First-principles data

| formula | space group | functional | result |
|---|---|---|---|
| ScNb4S8 | P63/mmc | DFT-r2SCAN | reflectance (450 nm) 36 %; reflectance (550 nm) 34 %; reflectance (633 nm) 38 %; reflectance (650 nm) 38 % |
| ZnAuF₆ | #14 | DFT-r2SCAN | electron mass (along b) 3.7 m_e; electron mass (at 9° from the normal to the bc plane) 4.9 m_e; electron mass (at 9° from c) 5.4 m_e |